## Pb7S5SeTe [Imm2, no. 44], neutral Se self-interstitial, 28-atom cell, from the pure elements
SevenNet-0 (machine-learned potential) results
defect formation energy: 1.22 eV

## Cd5SSeTe3 [R3m, no. 160]
PET-OMat-S (machine-learned potential) results
bulk modulus B0: 38 GPa